Computed values

[r2SCAN+rVV10 with HSE06 band edges] P63/mmc InGaO3(0001) on Fm-3m PoO2(111) (remark: this method missed its lab check): ΔEc (InGaO3 relative to PoO2) = 1.73 eV
[r2SCAN with HSE06 band edges] Ca6GaN5 (space group P63/mcm, No. 193), Ga-on-N antisite, at (x, y, z) = (0.7, 0, 0.25), Wyckoff 6g (remark: further charges may be stable): (+4/+3) CTL above the VBM = 0.38 eV, (+4/+3) CTL below the CBM = 1.25 eV
[r2SCAN with HSE06 band edges] SrAlF5 (space group P21/c), Be on Al's site, site 4e at 0.3 0.21 0.66, in the growth that favours it most: defect formation enthalpy with the Fermi energy at midgap = -0.50 eV
[HSE06 with spin–orbit coupling] Heusler LiAg2In: ni at 300 K = 1.1e+22 cm⁻³, ni at 600 K = 1.1e+22 cm⁻³, ni at 900 K = 1.1e+22 cm⁻³
[r²SCAN] La2CrNi3As4 (space group P-4m2, No. 115): hull distance = 54 meV per atom
[r2SCAN+U+rVV10] V3OF11 (space group P-1, No. 2): hull distance = 13 meV per atom
[r2SCAN+rVV10] W(110)/AlPO4(10−12) (berlinite structure) interface: interfacial spacing d = 1.33 Å
[r²SCAN] Th7Ir3 (space group P63mc, No. 186): EFG Vzz (Ir) = 24.1 ×10²¹ V/m², electric field gradient asymmetry η at the iridium nucleus = 0.55, absolute value of the nuclear quadrupole coupling constant of iridium = 475 MHz, maximum iridium nuclear quadrupole resonance (NQR) frequency = 249 MHz
[r2SCAN with HSE06 band edges] RbBaScSi3O9 (space group P21/c, No. 14), O vacancy, Wyckoff position 4e (0.1, 0.71, 0.0), at the chemical potential limit most favorable to the defect (remark: further charges may be stable): defect formation enthalpy with the Fermi energy at midgap = 0.79 eV
[r2SCAN with spin–orbit coupling] CsMnInBr4 (space group P21/m, No. 11): orbital contribution to the Mn magnetic moment with spins oriented along [1 0 0.31] = 0.016 μ_B, Mn orbital magnetic moment (spin quantization axis along b) = 0.014 μ_B
[r²SCAN] Li3Ni2RuO6 (space group C2/m, No. 12): critical temperature for antiferromagnetic order = 52 K, mean-field estimate of the ordering temperature = 153 K, TCW = -269 K, bandwidth of the spin-wave dispersion = 55 meV, maximum magnon velocity v_max = 3.0 km/s, slowest magnon speed = 1.9 km/s
[HSE06 with spin–orbit coupling] half-Heusler TiPtGe (space group F-43m, No. 216), valence-band holes: thermoelectric power at 300 K and a carrier density of 1e+18 cm⁻³ = 590 μV K⁻¹, thermoelectric power at 300 K and a carrier density of 1e+19 cm⁻³ = 393 μV K⁻¹, thermoelectric power at 300 K and a carrier density of 1e+20 cm⁻³ = 204 μV K⁻¹, thermoelectric power at 300 K and a carrier density of 1e+21 cm⁻³ = 69 μV K⁻¹
[r2SCAN+rVV10] rhombohedral Ba2NF(0001)/rhombohedral Sb2TeSe2(0001): interface dipole = -1.44 eV
[HSE] HfSiO4 glass, Au at an interstitial site, mean across sites (remark: this method missed its lab check; a learned potential made the glass; only 3 of 6 sites gave a value; often inside a band): vertical CTL (+2 → +3) vs. VBM = -0.82 eV, unrelaxed charge transition level, energy below E_CBM, +2 → +3 in the +2 geometry = 6.81 eV
[r2SCAN+rVV10] Tl2HgO2 (space group P21/c, No. 14): EFG Vzz (Hg) = -71.1 ×10²¹ V/m², electric field gradient asymmetry η at the mercury nucleus = 0.05, absolute value of the nuclear quadrupole coupling constant of mercury = 665 MHz, maximum mercury nuclear quadrupole resonance (NQR) frequency = 333 MHz
[r2SCAN+rVV10] MnP2S8 (space group P-1, No. 2): in-plane electron effective mass = 5.8 m_0, electron DOS effective mass = 7.1 m_0, CB effective density of states at 300 K = 4.7e+20 cm⁻³, energy of the next same-spin conduction band above the lowest conduction band = 0.41 eV, mh = 1.8 m_0, in-plane hole effective mass m*h,∥ = 1.5 m_0